Calculated properties

Crystal; Symmetry; System; Functional; Result
BiMnCa2O6; C2/m, no. 12; -; hybrid DFT (HSE06); net spin moment 0.36 Bohr magnetons per atom
BiGa16Se15; P3m1, no. 156; -; rVV10; theoretical gap between the highest occupied and lowest unoccupied levels 0.000 eV
Pd5AgZn4; P4/mmm; (101) surface, 11.4 Å film; DFT (r2SCAN); "mean nearest-neighbor separation 2.586 angstrom; film thickness measured between the outermost atomic centers 10.70 angstrom; closest atom–atom distance 2.502 angstrom"
Mo3W4(11-20) surface; R3m, no. 160; slab thickness = 8.9 Å; PET-OMat-S (machine-learned potential); surface energy γ 3.04 J m-2
RuMo2TiN4(11-20) surface; P-3m1, no. 164; slab thickness = 5.7 Å; PET-MAD-S 1.6 (machine-learned potential); surface energy γ 2.35 J m-2
Al2Mn2V3(10-11) surface; R-3m, no. 166; slab thickness = 10.6 Å; PET-OMat-S (machine-learned potential); surface energy γ 2.83 J m-2
K3ScH5F; P1; -; hybrid DFT (HSE06); "ρ_calc 1.704 g/cm3; mean nearest-neighbor separation 2.198 angstrom; length of lattice vector a 6.261 angstrom; length of lattice vector b 6.311 angstrom; unit cell dimension c 6.394 angstrom; mean F NN distance 1.985 angstrom"
La2Co2Ge2N; C2/m; (010) surface, 7.9 Å film; hybrid DFT (HSE06); E_vac − E_F 3.79 eV